Formula; Symmetry; Case; Method; Remark; Result
zinc-blende indium phosphide; -; P(In)-P(In), charge 0, C1 symmetry, local vibrational mode: the 14th highest of 15 found about its light atoms, in a phonon gap; DFT-r2SCAN; further local modes may be missing; "kinetic-energy share of the mode on the defect's P lying closer to its nearest P neighbour 0.13; squared mass-weighted eigenvector weight on the defect's P having the longer P-P nearest-neighbor distance 0.12; E_kin(atom)/E_kin(mode) for P at 2.29 Å from the defect's P (higher ratio of 2 such atoms) 0.08; fractional contribution to the mode kinetic energy from one P neighbor 2.22 Å from the defect's P 0.08; fraction of the mode's kinetic energy on a P atom 2.29 Å from the defect P (smaller fraction of 2 such atoms) 0.06; fractional contribution to the mode kinetic energy from one P neighbor 2.27 Å from the defect's P 0.04"
HZO; Pc, #7; La(Hf)-Al(Hf), polar orthorhombic phase, Hf and Zr in alternate (001) planes, charge -1, spin 1/2, about C1 symmetry, nucleus: Hf with 7 O at 2.08 to 2.20 Å, 3.55 Å from the atom with the most spin; DFT-HSE06; this charge is never the stable one; "Voronoi spin population of the atom -0.002 electrons; Nd↑ − Nd↓ in the atom's PAW sphere -0.002 electrons"
interstitial Rh in amorphous Ta2N; -; relaxed from the largest voids, mean over sites; RPBE on r2SCAN geometries; "not checked against measurements; a learned potential made the glass; an estimate, as the glass settled further at some sites"; heat of solution relative to bulk Rh -0.50 eV
(0001) surface of β-Si3N4 terminated by NH2 (6.0 nm⁻²) and NH (6.0 nm⁻²); -; "etch step (*N)2(*NH)Sn(NH2) + HCl(g) → (*N)2(*NH)SnCl + NH3(g) (HCl replacing NH2; Sn in place of the reacting Si atom), 1.50 nm² cell"; HSE06-D3(BJ)//r2SCAN+rVV10 with a CCSD(T) cluster correction; "r2SCAN+rVV10 missed its lab check on barriers; a higher saddle may lie on the way; the saddle covers only a later part of the step; the saddle covers only part of the step"; reverse activation barrier with respect to the adsorbed final state 0.33 eV
gas-phase ligand exchange Co(acac)2 + SiH2I2 → Co(acac)I + SiH2IOC(CH3)(CHC(CH3)(O)); -; acac: acetylacetonate; transition-state theory with Eckart tunneling on PBE0-D3(BJ)//ωB97X-D3(BJ); not checked against measurements; "log10 k_HPL at 100 °C (k in cm³/molecule/s) -18.3; log10 k_HPL at 200 °C (k in cm³/molecule/s) -17.9; log10 k_HPL at 300 °C (k in cm³/molecule/s) -17.6; log10 k_HPL at 400 °C (k in cm³/molecule/s) -17.3"
amorphous In-Ga oxide (In:Ga = 1:2); -; "15 O atoms (those within 4 Å of the defect) at an O vacancy holding one H (charge -1; as H on metal; the missing O was bonded to 2 Ga; nearest metals Ga at 1.4 Å, Ga at 1.7 Å, Ga at 2.6 Å, In at 2.9 Å and In at 3.5 Å)"; DFT-r2SCAN; "not checked against measurements; a learned potential made the glass; metals trap two of the electrons, and in HSE06 such forms are almost never as stable as charge +1; without the cell's charged background, about 0.2 eV higher per unit of positive charge"; average initial-state O 1s BE shift vs. the same atoms in the defect-free cell -0.14 eV
H-terminated diamond(110); -; reaction Cl(g) + H* → HCl(g) (abstraction by a radical) at a surface C atom, 1.07 nm² cell; RPBE//r2SCAN+rVV10; not checked against measurements; reaction energy from separated reactants to separated products -0.48 eV
gas-phase silylation Cu(P(CH3)3)(acac) + Si2H6 → Cu(P(CH3)3)(SiH3) + SiH3OC(CH3)(CHC(CH3)(O)); -; acac: acetylacetonate; ωB97X-D3(BJ); -; "reaction entropy ΔSr (298 K, 1 bar) 12.2 J/(mol K); zero-point energy difference (products minus reactants) 3.9 kJ/mol"
beta-gallium oxide; -; Si(Ga)-C(O), charge 0, spin 1/2, on the Ga site with 4 O at a mean 1.84 Å and the O site with 3 Ga at a mean 1.87 Å, about C1 symmetry, nucleus: Si with 3 O at 1.67 to 1.68 Å and 1 C at 1.77 Å, part of the defect, 1.77 Å from the atom with the most spin; DD-PBE0 on HSE06 geometries; the isotropic part lacks core polarization; "isotropic part of the ²⁹Si hyperfine tensor 47.0 MHz; anisotropic part b of the silicon-29 hyperfine interaction (where A∥ = a + 2b) -2.36 MHz"
zinc-blende GaP; F-43m; Ru on Ga's site, charge +1; DFT-r2SCAN; -; isotropic on-site force constant of Ru 19.0 eV/Å²
Ti3AlC(001)/monoclinic HfO2(001)/Ti3AlC(001); -; "added C atom (bonded to 1 Al at 2.01 Å, 2 Hf at 2.11 to 2.20 Å and 2 Ti at 2.19 to 2.59 Å; 1.5 Å outside the electrode's outer plane) at C on O's site (1.5 Å outside the electrode's outer plane) in a stack"; r2SCAN ΔSCF; "atoms' shifts narrowly missed their lab check; one small model of the interface; atoms move off their sites; the stack's own moments are left out"; "C 1s BE (vs. EF, calibrated to one measured line) 282.24 eV; C 1s core-electron binding energy (CEBE) minus its mean inside the electrode without the defect 0.25 eV"
rearranged form of amorphous HfO2 with F, then modified (added HF: 3.3 per nm²); -; recoil ejection of OH from the surface, kick along the outward normal to the group OH as a whole, which has 3 O-Hf bonds to the surface and whose O lies 3.07 Å below the highest atom, 1.19 nm² cell at 0 K; HSE06 on r2SCAN geometries; "not checked against measurements; a learned potential made the glass"; rigid separation energy of neutral OH from the surface (no atoms relaxed) 6.54 eV
initially bare Cu(111), then modified (added O: 9.1 per nm²); -; recoil ejection of CuO from the surface, kick along the outward normal to the group CuO as a whole with ligands that it shared with its neighbours, which has 6 Cu-Cu, 1 Cu-O and 2 O-Cu bonds to the surface and whose Cu lies 0.75 Å below the highest atom, 0.66 nm² cell at 0 K, one trajectory after a recoil of 11.09 eV; r2SCAN molecular dynamics; may be off, as the trajectory didn't conserve energy well; "attractive force drawing CuO back to the surface after 106.34 fs 0.57 eV/Å; attractive force drawing CuO back to the surface after 128.87 fs 0.14 eV/Å"
amorphous InGaZnO4; -; "O atom (bonded to 1 In, 1 Ga and 1 Zn; 3.98 Å from the defect) at an O vacancy with one H 4.0 Å away (charge -1; as H on metal; the missing O was bonded to 1 In, 1 Ga and 1 Zn; the metals nearest to the vacant site are Ga at 1.4 Å, In at 1.7 Å, Zn at 2.2 Å, Zn at 3.3 Å and In at 3.5 Å)"; HSE06 on r2SCAN geometries; "such values missed their lab check; a learned potential made the glass; metals trap two of the electrons, and in HSE06 such forms are almost never as stable as charge +1"; ¹⁷O quadrupole coupling constant (C_Q) 5.95 MHz
β2(2×4) GaAs (001) slab with an otherwise bare surface; -; "reaction Al(CH3)2* → AlCH3* + CH3* (decomposition of an adsorbed fragment; the group's CH3 moves to a surface Ga atom that is two bonds from its site, and its Al atom bonds to a surface As atom that is bonded to its site) at a threefold atom at the trench's edge and the dimer atom that it bears (Ga-CH3 and As-Al(CH3)2), 2.55 nm² cell"; r2SCAN+rVV10; "not checked against measurements; the surface rearranged as it relaxed"; ΔE_rxn 0.53 eV
rutile germanium dioxide; -; V(O)-V(O), charge +1, spin 1/2, about C2h symmetry, nucleus: O with 3 Ge at 1.88 to 1.93 Å, 1.93 Å from the atom with the most spin, mean of 2 alike; DFT-HSE06; -; "oxygen-17 hyperfine interaction tensor eigenvalue closest to zero -2.58 MHz; ¹⁷O principal hyperfine coupling constant (middle by magnitude) -2.73 MHz; principal component of A(¹⁷O) with the largest absolute value -4.81 MHz; core spin-polarisation contribution to A_iso(¹⁷O) 0.19 MHz"
Ni(CH2CHCH2)Cp adsorbed on Ni/Si-terminated NiSi(010) (axes b < a < c); -; -; r2SCAN+rVV10//rev-vdW-DF2; the same calculation in rev-vdW-DF2 missed its lab check on binding energies; "G_ads (harmonic), 10 Pa, 200 °C -1.63 eV; G_ads (harmonic), 10 Pa, 300 °C -1.32 eV; G_ads (harmonic), 10 Pa, 400 °C -1.02 eV"
As vacancy near the heterointerface of Al0.25Ga0.75As grown pseudomorphically on GaAs(001); -; 0.7 Å into the GaAs from interface 1, at a site bonded to 4 Ga; DFT-r2SCAN; "one site in one model; shallow levels aren't counted; the defect moves or rebonds away from this site"; "stable charge state at the VBM of GaAs 1 e; lowest-energy charge state with the Fermi level at the GaAs CBM -3 e"
reaction MoHCp2Cl* → MoCp2Cl* + H* on Mo(110); -; -; RPBE//rev-vdW-DF2; an adsorbate's ring lies on the surface, and has nearly left its metal; ETS − EIS, with the adsorbed reactant as initial state 0.23 eV
wurtzite zinc oxide; -; Si(Zn)-Cu(Zn), in its lowest form at each charge; HSEsol; not checked against measurements; "relaxation volume at charge +1, Fermi level at the top of the valence band 0.2 Å³; relaxation volume ΔV_rel of the +1 charge state, Fermi energy at the conduction band edge 2.5 Å³; change in formation energy per unit tensile biaxial strain in the (001) plane for charge state +1 with the Fermi level at the valence band maximum -14 meV/%; lowest slope of formation energy vs. tensile strain among defect orientations, uniaxial stress along [100], charge +1, Fermi level at the valence band maximum -25 meV/%; max. dE_f/dε over orientations (uniaxial stress ∥ [100], tensile ε > 0, q = +1, EF = E_VBM) 10 meV/%"
Al(C2H5)2Cl* → Al(C2H5)2* + Cl* step on the (101) face of Al/Cu-terminated θ-CuAl2; -; -; rev-vdW-DF2; this method puts whole depositions too far uphill; energy change of the surface reaction, each species adsorbed on its own 0.17 eV
ruthenium at the coincidence-lattice interface between Ir(111) and the N-terminated (000-1) face of wurtzite-structure AlN; -; one solute atom per 0.77 nm², matched at 4:3 surface cells, rotated by 30°, AlN strained by 1% and 1%; DFT-PBEsol; "the same calculation in r2SCAN missed its lab check; an idealized interface, with no sites tried inside the AlN; the fracture surfaces are metastable; includes a transfer of charge that parted faces wouldn't have"; Rice-Wang embrittlement energy per solute atom, signed negative for embrittlers and positive for cohesion enhancers, solute ending up on the AlN fracture surface 0.36 eV
Al vacancy near the heterointerface of Al0.5Ga0.5N grown pseudomorphically on GaN(0001); -; 1.0 Å into the Al0.5Ga0.5N from interface 2, the N face, (000-1), of GaN against Al0.5Ga0.5N, at a site bonded to 4 N; DFT-r2SCAN; "one site in one model; the same calculation in HSE06 missed its lab check"; "defect transition level (0/-1) above EV of GaN 0.84 eV; defect transition level (-1/-2) above EV of GaN 1.28 eV; defect transition level (-2/-3) above EV of GaN 1.61 eV"
rhombohedral lanthanum aluminate; R-3c, #167; V(La) center, net spin 4 μB at charge +1 and 3 μB at charge 0; HISS + one-dimensional multiphonon theory with HSE06 coupling; "the spin is unsure; a real capture probably passes through an excited state; from an extrapolated curve; such values missed their lab check badly, and real capture can be far faster"; hole-capture cross section of the 0 charge state at 300 K, direct multiphonon process 5.5e-16 cm²